Simulation summary

Compound, Space group, Method, Result
Li2PO2N, Cmc21, "at 0 K, r²SCAN", largest clamped electro-optic coefficient 0.50 pm/V; clamped Pockels figure of merit n³r maximised over direction 2.7 pm/V; highest ratio of constant-strain n³r to relative permittivity along the field 0.35 pm/V
In2SbTe, R-3m, r2SCAN, ρ 6.85 g/cm3; energy relative to the most stable decomposition products 115 meV atom⁻¹; cohesive energy of the solid 2.65 eV per atom; DOS at EF 0.24 per eV per atom
PdOsP2Se2, P2_1, PBEsol, formation energy per atom -0.46 eV per atom
CaPaNi2P2, P-3m1, r2SCAN, ρ 7.23 g/cm3; cohesive energy of the solid 5.25 eV per atom; DOS at EF 0.559 per eV per atom
Cr2UO6, P-31m, r²SCAN+U, calculated min. direct gap 1.46 eV
HfZrN2I2, Pmm2, r²SCAN+D4, ρ 6.26 g/cm3; energy relative to the most stable decomposition products 1 meV atom⁻¹
SrGe2S5, Fd-3m, r²SCAN+rVV10 with independent particles and HSE06's gap, variation of the optical absorption onset with polarisation 0.00 eV; α at λ = 589 nm 0.00 per μm
Cs6OS2, Fm-3m, HSE06, calculated min. direct gap 3.04 eV